DFT results

Compound	System	Method	Remark	Change in n-type Schottky barrier height, ΔSBH_n (positive with rising EWF) [eV]
O interstitial in a stack of monoclinic HfO2(001) between two TiN(111) electrodes	d = 1.3 Å from the electrode's outermost plane, interface 2, 6.3×10¹³ cm^-2	LAK	one site in one model; only its sign was checked against measurements	-0.02